First-principles data

harmonic transition-state theory on RPBE//rev-vdW-DF2 run on elementary step SiH2N(CH3)2* + * → SiHN(CH3)2* + H* on Mo(321) finished: log10(kf/s⁻¹) at 200 °C = 12.4, log10(kf/s⁻¹) at 300 °C = 12.6, log10(kf/s⁻¹) at 400 °C = 12.7, log₁₀(k_−1/s⁻¹), reverse step, per site with θ = 1 for each reacting adsorbate, T = 300 °C = 7.2